{"formula": "beta-Ga2O3 (010) (clean surface)", "case": "surface Ga atom (bonded to 4 O, and to Cl of the adsorbate; 0.3 Å below the adsorbate-free surface's top heavy atom) beside reacted ZrCl4 (split into Cl3Zr (on Ga and O) and Cl (on Ga)), surface coverage 0.73 nm⁻²", "xc": "HSE06 ΔSCF on r2SCAN+rVV10 geometries", "remark": "its lab check passed, but had no case like this; the surface is metastable, as it has a lower form; its calibration, in a metal, may not carry over; other products may be lower", "Ga 2p3/2 BE (vs. E_vac of the adsorbate-free surface, one-point calibration to experiment) [eV]": 1123.35}